| Crystal | Symmetry | Theory | Theoretical band gap [eV] | lab value |
|---|---|---|---|---|
| TiPd | P4/mmm, no. 123 | EV93 | 0.00 | - |
| InSiO3 | P-31m, no. 162 | TPSSh | 2.94 | - |
| Ta2CrFe | Fm-3m, no. 225 | r²SCAN | 0.00 | - |
| CdGa2GeAs4 | I-42m | TPSSh | 0.68 | - |
| Tl2CdSiS4 | I-42m | HSE06 | 1.70 | - |
| TaSeS | R-3m | HSE06+D3(BJ) | 0.00 | TaSeS (phase not stated): band gap = 0 eV (a metal, no gap) |
| Mg4Pt3Al | P4/mmm, no. 123 | r²SCAN | 0.00 | - |
| ScLiO2 | P63/mmc, no. 194 | LDA | 3.82 | - |